DFT results

r2SCAN predicts that FeIrMn2P2 in Pmc21, no. 26 has an energy of formation of -0.56 eV/atom.
r²SCAN+rVV10 gives F5Pb2Rb in I4/mcm, no. 140 an energy of formation of -2.63 eV/atom.
r2SCAN predicts that quadruple perovskite Cu3O12Ru4Sr has an energy of formation of -1.29 eV/atom.
r2SCAN predicts that Ti8CN7 in Fm-3m has an energy of formation of -1.84 eV/atom.